{"formula": "hydroxylated (111) surface of bixbyite-type In2O3 with a bridging OH coverage of 3.4 nm⁻²", "case": "surface In atom (bonded to 5 O, and to O of the adsorbate; 1.3 Å below the adsorbate-free surface's top heavy atom; one of 3 alike) beside the adsorbed product of the step OH* + H2O2 → OOH* + H2O, adsorbed at a surface density of 0.56 × 10¹⁴ per cm²", "xc": "r2SCAN ΔSCF on r2SCAN+rVV10 geometries", "remark": "its calibration, in a metal, may not carry over; the product may have lower forms", "In 3d5/2 binding energy (referenced to the vacuum level of the adsorbate-free surface, calibrated to one measured line) [eV]": 448.68}
{"formula": "clean InAs(110) surface", "case": "surface In atom (bonded to 3 As, and to N of the adsorbate; 0.2 Å below the adsorbate-free surface's top heavy atom) beside the adsorbed product of the step SiMe3(NMe2) → SiMe3* + NMe2*, adsorbed at a surface density of 0.64 × 10¹⁴ per cm²", "xc": "r2SCAN ΔSCF on r2SCAN+rVV10 geometries", "remark": "its lab check passed, but had no case like this; its calibration, in a metal, may not carry over; the product may have lower forms", "In 3d5/2 binding energy (referenced to the vacuum level of the adsorbate-free surface, calibrated to one measured line) [eV]": 448.65}